Simulation summary

We ran r2SCAN on Ba3Sc2TiO8 in P4/mmm (nonmagnetic calculation) and found that its average volume per atom is 14.6 A^3/atom.

We ran r2SCAN on Fe4Co5 in I4/mmm and found that its average volume per atom is 11.4 A^3/atom.